Calculated properties

PW91 predicts that TaNbN₂ (Pm) has a D(E) averaged from about 0.4 eV below to about 0.4 eV above E_F of 0.092 states/eV per atom. AM05 predicts that Sn₂Ge₃Pb₇ (P3m1) has a D(E) averaged from about 0.4 eV below to about 0.4 eV above E_F of 0.343 states/eV per atom. MS2 gives ZrTiH2 (Pm) (+1.5% biaxial strain in the (001) plane) a D(E) averaged from about 0.4 eV below to about 0.4 eV above E_F of 0.578 states/eV per atom. vdW-DF-cx gives PbGe₂SnTe₅ (P3m1) (ordering with P3m1 symmetry, 20% of pairs unlike) a D(E) averaged from about 0.4 eV below to about 0.4 eV above E_F of 0.494 states/eV per atom. PBEsol gives NbSn3S7Se (P3m1) a D(E) averaged from about 0.4 eV below to about 0.4 eV above E_F of 0.226 states/eV per atom. LDA predicts that MoCrBi₄ (C2) has a D(E) averaged from about 0.4 eV below to about 0.4 eV above E_F of 0.899 states/eV per atom and a maximum site-projected spin moment of 2.903 μ_B. r2SCAN predicts that V₇WCN₅ (Amm2) (under +5.4% shear between [100] and [010]) has a D(E) averaged from about 0.4 eV below to about 0.4 eV above E_F of 0.477 states/eV per atom, an energy difference ΔE with respect to the unstrained lattice of 19.05 meV atom⁻¹ and a shear component of the stress tensor of 11.31 GPa. SCAN predicts that Al6N5P (P3m1) (on the lattice of Ga6N5P) has a D(E) averaged from about 0.4 eV below to about 0.4 eV above E_F of 0.039 states/eV per atom. PBE gives TaCr₅N₆ (Cm) (FM) a D(E) averaged from about 0.4 eV below to about 0.4 eV above E_F of 0.638 states/eV per atom, a spin polarization near the Fermi level of 4.56 % and a maximum site-projected spin moment of 0.591 μ_B. revTPSS predicts that Ti₈N₅ (P-4m2) (+1.5% biaxial strain parallel to (100)) has a D(E) averaged from about 0.4 eV below to about 0.4 eV above E_F of 0.558 states/eV per atom. PBE gives LiMnSeTe (Cm) (-3% uniaxial strain parallel to [100]) a D(E) averaged from about 0.4 eV below to about 0.4 eV above E_F of 0.260 states/eV per atom and a maximum site-projected spin moment of 4.294 μ_B. AM05 gives Cu3SSe2 (P3m1) a D(E) averaged from about 0.4 eV below to about 0.4 eV above E_F of 0.350 states/eV per atom. PBE predicts that hollandite-type KIr₄O₈ (I4/m) (-1% biaxial strain parallel to (001)) (remark: doubtful) has a D(E) averaged from about 0.4 eV below to about 0.4 eV above E_F of 0.532 states/eV per atom. rev-vdW-DF2 gives W₂NCl₈ (P-1) (-1% biaxial strain parallel to (001)) (remark: doubtful) a D(E) averaged from about 0.4 eV below to about 0.4 eV above E_F of 0.420 states/eV per atom. r2SCAN gives Mn₃Co₆In₂Sb (P-3m1) (remark: doubtful) a D(E) averaged from about 0.4 eV below to about 0.4 eV above E_F of 0.621 states/eV per atom. Experiment gives Mn3AgN (Pm-3m) an ordered moment of 3.1 μB (for Mn). LDA predicts that Mn₃AgN (P-4m2) has a D(E) averaged from about 0.4 eV below to about 0.4 eV above E_F of 0.764 states/eV per atom and a maximum site-projected spin moment of 3.185 μ_B. r2SCAN gives LiLaVAs₂ (Pmmm) (spin-restricted) a D(E) averaged from about 0.4 eV below to about 0.4 eV above E_F of 0.831 states/eV per atom. LDA gives MoReS2Se2 (Cm) (-1.6% uniaxial strain along [010]) a D(E) averaged from about 0.4 eV below to about 0.4 eV above E_F of 0.376 states/eV per atom. rSCAN gives Ti₃Nb₃Al₂C₄ (P-3m1) a D(E) averaged from about 0.4 eV below to about 0.4 eV above E_F of 0.303 states/eV per atom. PBE predicts that ZrTi₃N₄ (I4/mmm) has a D(E) averaged from about 0.4 eV below to about 0.4 eV above E_F of 0.442 states/eV per atom and an energy difference ΔE with respect to the P4/mmm ordered configuration of 5.841 meV atom⁻¹. r2SCAN predicts that V₅B₂Si T2 phase (-2% uniaxial strain parallel to [110]) has a D(E) averaged from about 0.4 eV below to about 0.4 eV above E_F of 0.394 states/eV per atom, an energy difference ΔE with respect to the unstrained lattice of 6.099 meV atom⁻¹ and an applied uniaxial stress (σ > 0 for tension) of -8.900 GPa. LDA gives Cr₂Nb₂C₃Si (P3m1) (+0.5% biaxial strain parallel to (0001)) a D(E) averaged from about 0.4 eV below to about 0.4 eV above E_F of 0.735 states/eV per atom, a spin polarization near the Fermi level of 14.37 %, a maximum site-projected spin moment of 1.142 μ_B, an energy difference ΔE with respect to the unstrained lattice of 0.555 meV atom⁻¹ and a mean in-plane stress (negative in compression) of 1.885 GPa. In experiments on unstrained Mn2Sb (P4/nmm), the ordered moment is 3.9 μB (for Mn, site II, neutron diffraction). PBEsol predicts that tetragonal dimanganese antimonide (P4/nmm) (under uniaxial strain of +3% in the [001] direction, other dimensions fixed) has a D(E) averaged from about 0.4 eV below to about 0.4 eV above E_F of 0.868 states/eV per atom and a maximum site-projected spin moment of 3.313 μ_B. optB88-vdW predicts that Hf₃Al₃C₅ (P6₃/mmc) (+1% biaxial strain parallel to (0001)) has a D(E) averaged from about 0.4 eV below to about 0.4 eV above E_F of 0.085 states/eV per atom.